{"compound": "hcp Sc", "method": "DFT-r2SCAN", "G [GPa]": 37.2, "E [GPa]": 91.6, "Poisson ratio": 0.23, "density ρ [g/cm^3]": 2.99, "bulk modulus B [GPa]": 57.1, "universal anisotropy factor A_U": 0.16, "measured": "shear modulus = 29.4 GPa (α, hcp, 300 K), Young's modulus = 75.2 GPa (298 K), Poisson's ratio = 0.279 (hcp, α, 298 K), density = 2.989 g/cm³ (α, 273 K), bulk modulus = 56.6 GPa (α, close-packed hexagonal, 300 K)"}